Simulation summary

Calculations on a substrate-free layer, 1.19 nm thick, parallel to the (0001) plane of Co (cobalt) (P6$_3$/mmc) (number of atomic layers N = 6) with r²SCAN on rescaled PBEsol geometries (remark: a lower magnetic state may have been missed) yield a maximum atomic magnetic moment of 1.88 μ_B, a minimum local magnetic moment (negative if antiparallel to the largest) of 1.81 μ_B and a summed site magnetic moments Σm_i per 6-atom cell of 11.02 μ_B.
With PBEsol on rescaled r²SCAN geometries, we obtain for a substrate-free layer, 0.67 nm thick, parallel to the (110) plane of Rh (rhodium) (Fm$\bar{3}$m) (number of atomic layers N = 5) (remark: functionals differ widely on its moments) a maximum atomic magnetic moment of 0.00 μ_B.
With r²SCAN, we obtain for an isolated [111] nanowire with a diameter of 0.93 nm, made of Al$_3$Sc (scandium trialuminide) (Pm$\bar{3}$m) (modeled as a periodic Al$_{21}$Sc$_7$ cell of 28 atoms) (remark: magnetic here, unlike the bulk, perhaps spuriously; another spin state competes) a maximum atomic magnetic moment of 0.05 μ_B, a minimum local magnetic moment (negative if antiparallel to the largest) of -0.01 μ_B and a summed site magnetic moments Σm_i per 28-atom cell of 0.19 μ_B.
With PBEsol on rescaled r²SCAN geometries, we obtain for a free-standing 1.22 nm diameter [0001] nanowire of Ru (P63/mmc) (37 atoms per repeat) (remark: functionals differ widely on its moments; another spin state competes) a maximum atomic magnetic moment of 0.55 μ_B, a minimum local magnetic moment (negative if antiparallel to the largest) of -0.54 μ_B and a summed site magnetic moments Σm_i per 37-atom cell of 0.39 μ_B.